Task: estimate the r2SCAN molecular dynamics result for the recoil ejection of Co from the surface of clean Co(0001) surface (θ = 25° from the outward normal, φ random over open azimuths, highest atom Co with 9 Co-Co surface bonds, ER = 7.9 eV, 0.63 nm² cell, T = 0 K, one trajectory).
Answer: kinetic energy of the Co along the normal (at 11.99 fs) 6.04 eV, kinetic energy of the Co along the normal (at 23.29 fs) 5.52 eV, kinetic energy of the Co along the normal (at 35.24 fs) 4.82 eV, kinetic energy of the Co along the normal (at 48.07 fs) 3.93 eV, kinetic energy of the Co along the normal (at 64.56 fs) 2.82 eV and kinetic energy of the Co along the normal (at 80.36 fs) 1.99 eV

Task: estimate the HSE06-D3(BJ) on r2SCAN+rVV10 geometries result for a bilayer of ZrSSe (S-Zr-Se from the bottom) midway between AbC AbC and AbC BcA stacking (site order: bottom to top, uppercase = anion) (remark: not checked against measurements).
Answer: electrostatic potential step (vacuum above minus below) -121.8 mV

Q: What does r2SCAN+rVV10 give for one Kr atom in amorphous Ga2O3 (at one cell's bottleneck, in a ring of 6 Ga and 6 O atoms, centred 1.96 Å from the nearest atom of the undisturbed glass, closest contact Kr to O 2.52 Å) (remark: a learned potential made the glass; bonds of the glass change; the barrier is only a lower bound for its path; a lower path may be missing)?
A: The length of the hop over the barrier is 1.9 Å, the largest net move of an atom of the glass in the hop over the barrier is 1.9 Å, the barrier of that single hop from its shallower side (at coarser settings) is 0.12 eV and the barrier of that single hop from its deeper side (at coarser settings) is 1.36 eV.

Q: What does PBEsol on HSE06 geometries give for the point defect Hg_Ge in rutile GeO2 [P4_2/mnm, tetragonal] (charge 0, spin 1, about D2h symmetry, nucleus: Ge with 6 O at 1.87 to 1.89 Å, 3.47 Å from the atom with the most spin, mean of 4 alike) (remark: the isotropic part lacks core polarization)?
A: The isotropic ⁷³Ge hyperfine coupling a is 0.66 MHz and the axial ⁷³Ge hyperfine coupling b (A∥ = a + 2b) is -0.10 MHz.

Q: What does r²SCAN give for the recoil ejection of HfBr from the surface of hydroxylated monoclinic HfO2(001), with 7.6 bridging OH per nm², then modified (OH replaced by Br: 3.8 per nm²) (kick along the outward normal to the entire HfBr group with the ligands it shares with neighbours, 5 Hf–O and 1 Br–Hf surface bonds, Hf 2.60 Å beneath the top atom, cell area 1.06 nm², 0 K)?
A: The mean length of its Hf-O bonds to the surface (before the kick) is 2.08 Å, the length of its Br-Hf bond to the surface (before the kick) is 2.71 Å, the Hf-Br bond length within the group (before the kick) is 2.76 Å, the total Bader charge of the group (before the kick) is 1.91 e, the Bader charge of the kicked Hf (before the kick) is 2.56 e and the mean Bader charge of the Hf bonded to it (before the kick) is 2.53 e.

Task: estimate the r2SCAN with a full core hole result for an O atom (of a hydroxyl; neighbours In at 2.10 Å (which has 4 O), In at 2.29 Å (6 O), In at 2.38 Å (6 O); H at 1.002 Å; 1.0 Å from the defect) at interstitial H (charge +1; as a hydroxyl; nearest metals In at 2.5 Å, In at 2.7 Å, In at 2.8 Å, In at 2.8 Å and In at 2.9 Å) in amorphous In-Zn oxide (In:Zn = 5:1) (remark: such values missed their lab check; a learned potential made the glass).
Answer: shift of the onset of the O K-edge absorption (relative to the same atom without the defect) 1.97 eV and shift of the centroid of the O K-edge absorption (relative to the same atom without the defect) 0.93 eV

Task: estimate the RPBE result for a supported Zn_5 cluster on bare TiC(100) (best structure from the search, no reaction with the substrate) (remark: the same calculation in r2SCAN+rVV10 missed its lab check).
Answer: binding energy per atom against isolated adatoms (positive if bound) 0.37 eV, energy to detach one atom as an isolated adatom 0.35 eV, energy per atom relative to the bulk metal 0.33 eV, binding energy per atom against free atoms (positive if bound) 0.41 eV and energy to split into adsorbed clusters of 3 and 2 atoms 0.85 eV

Task: estimate the r²SCAN result for substitutional Mg on the Si site at the Si-terminated CoSi2(111)/N-terminated WC-type TaN(0001) coincidence interface (on the most open Si position, 1 solute per 0.86 nm², 7:12 surface-cell ratio, 10.9° in-plane rotation, TaN under -2.2% and -2.2% strain) (remark: not checked against measurements; an idealized interface, with no sites tried inside the TaN; a lower structure may exist; the clean interface may be only metastable).
Answer: segregation energy from a substitutional site in bulk CoSi2 (negative if bound) -1.02 eV

Q: What does rev-vdW-DF2 give for SiH2Cl2 adsorbed on Si-terminated PtSi(011) (axes b < a < c) precovered with 3.8 CH2CHCH2 per nm² (lateral cell area: 1.58 nm²) (remark: this method missed its lab check on clean surfaces)?
A: The adsorption energy (negative if bound) is -0.41 eV and the change in adsorption energy from the clean surface (positive if weaker) is -0.06 eV.

Q: What does HSE06-D3(BJ)//r2SCAN+rVV10 with a ωB97M-V cluster correction give for the reaction SiH3(g) + H* → SiH4(g) (abstraction by a radical) at a surface Si atom that is rebonded to a step on hydrogen-covered silicon (001)-2×1 surface containing rebonded SB steps (lateral cell area of 4.73 nm²) (remark: r2SCAN+rVV10 missed its lab check on barriers; a barrierless path may exist)?
A: The transition-state energy (relative to the separated reactants) is -0.08 eV and the reverse barrier (from the adsorbed products) is 0.76 eV.

Task: estimate the B3LYP-D4/C-PCM result for the fifth transition state in the aqueous cleavage of the Si-N bond of Si(NH2)(OH)2-N(SiH3)2 (a cluster model of silicon nitride) by HO2⁻ (keeping its O-O bond) (3 further explicit waters, etchant at 1 mol/L, associative path; at this point: Si-N breaks).
Answer: Si-N distance (bond to the leaving group) 2.354 Å and magnitude of the imaginary frequency 98 cm-1

Q: What does HSE06 ΔSCF on r2SCAN+rVV10 geometries give for a surface Mg atom (bonded to 5 O, and to C of the adsorbate; 0.2 Å above the adsorbate-free surface's top heavy atom) beside intact adsorbed hexafluorobutadiene on pristine MgO(100) (coverage = 0.71/nm2) (remark: its lab check passed, but had no case like this; at best metastable, as a reacted form is lower)?
A: The core-level Mg 2p3/2 binding-energy shift (relative to the substrate's own line) is 0.79 eV.

Q: What does HSE06 give for the Y_Al–Y_Al center in AlN (charge -1, spin 1/2, about Cs symmetry, nucleus: Al with 4 N at 1.86 to 1.94 Å, 3.08 Å from the atom with the most spin) (remark: the isotropic part lacks core polarization)?
A: The principal ²⁷Al hyperfine value (smallest in size) is 21.1 MHz, the principal ²⁷Al hyperfine value (middle in size) is 21.1 MHz and the principal ²⁷Al hyperfine value (largest in size) is 47.7 MHz.

Q: What does r2SCAN+rVV10 give for the band of the rock of CH3 bonded to C (mixed with the C-C stretch of CH2 bonded to C and Si; wag of CH2 bonded to C and Si; one mode per cell) at the reacting site after the step O-H* + Si(nPr)Cl3 → O-Si(nPr)Cl2* + HCl on (101) surface of α-cristobalite SiO2 with 4.9 Q³ silanols/nm² (A_cell = 1.6 nm²) (remark: the product may have lower forms)?
A: The share of the named motion in the band is 39 %.

Task: estimate the LAK on r2SCAN geometries result for an O atom (bonded to 1 Ga and 2 Zn; 2.76 Å from the defect) at an O vacancy holding two H (charge +2; as one H on metal and a hydroxyl; the missing O was bonded to 1 Ga and 3 Zn; nearest metals Ga at 1.7 Å, Zn at 2.1 Å, Zn at 2.3 Å, Zn at 2.9 Å and Ga at 3.4 Å) in amorphous Ga-Zn oxide (Ga:Zn = 1:2) (remark: such values missed their lab check; a learned potential made the glass).
Answer: quadrupole coupling C_Q of ¹⁷O 2.98 MHz

Q: What does HSE06 on r2SCAN geometries give for an O atom (bonded to 2 Ga and 1 Zn; 3.39 Å from the defect) at an O vacancy holding one H (charge +1; as H on metal; the missing O was bonded to 2 Ga and 1 Zn; nearest metals Ga at 1.8 Å, Ga at 2.2 Å, Zn at 2.4 Å, Ga at 2.9 Å and Ga at 3.1 Å) in amorphous gallium zinc oxide with an atomic Ga:Zn ratio of 5:1 (remark: such values missed their lab check; a learned potential made the glass)?
A: The quadrupole coupling C_Q of ¹⁷O is 6.08 MHz.